Calculated properties

SevenNet-0 (machine-learned potential) predicts that a neutral titanium-site vacancy (V_Ti) (site 2 of 3) in monoclinic ordered Zr₀.₂₅Ti₀.₇₅Si (Pm) (relative to the pure elements, supercell of 32 atoms) has a defect formation enthalpy ΔH_f of 2.71 eV.

PBE predicts that an aluminum-on-germanium substitution (Al_Ge) (next to 1 Mo, 5 Si and 4 W) in monoclinic Ge₂MoSi₄W₂ (Cm) (1 of 6 replaced) has an a-axis length of 12.65 Å, a lattice constant b of 3.258 Å, a lattice parameter c of 8.029 Å, a mean distance between the dopant and its 10 nearest neighbours of 2.681 Å and a per-atom volume change ΔV/V_0 of -0.094 %.